crystal & symmetry & system & functional & remark & electron affinity χ [eV] \\
\hline
Cd$_2$Zn$_3$S$_4$Se & Imm2 & (100) surface plane, 3.9 Å film & DFT (PBEsol) & - & 3.58 \\
MgPbSnSe$_3$ & P3m1 & (11$\bar{2}$0) surface plane, 10.3 Å film & mTASK & - & 2.75 \\
CsNaHgF$_6$ & P312 & (11$\bar{2}$0) surface plane, 8.9 Å film & DFT (PBEsol) & - & 7.48 \\
Ca2GaGeAs & P21/m & (010) surface, 4.1 Å film & r2SCAN meta-GGA & - & 2.14 \\
InAl$_4$P$_2$As$_3$ & Cm & (010) surface plane, 8.0 Å film & r2SCAN meta-GGA & - & 4.08 \\
Pb2Sn2S3Se & R-3m & (10-10) surface, 3.6 Å film & HSE06 hybrid DFT & - & 3.86 \\
BaGaTaO$_5$ & C2/c & (110) surface plane, 10.7 Å film & r²SCAN+D3(BJ) & - & 1.34 \\
MgS (magnesium sulphide) & P4$_2$/mnm & (101) surface plane, 10.5 Å film & vdW-DF-cx & - & 3.21 \\
VCdI$_4$ & - & neutral vanadium antisite on the I site (next to 1 Cd and 2 V) in a sheet, 36-atom cell & WC & doubtful & 3.98 \\
CdHg$_2$SeTe$_2$ & Cmc2$_1$ & (010) surface plane, 7.8 Å film & HSE12s & - & 4.06 \\
Hf$_3$Zr$_2$S$_9$Te & Cm & two-dimensional structure, 1 layer & rev-vdW-DF2 & doubtful & 5.27 \\
PbSnSTe & P2$_1$/m & (010) surface plane, 4.3 Å film & DFT (PBEsol) & - & 3.50 \\